Computed values

PdGa$_5$ [P2$_1$/m] / r²SCAN / colour CIELAB (L*) 86 / colour CIELAB (a*) -4 / colour CIELAB (b*) -1 / colour CIELAB (C*) 4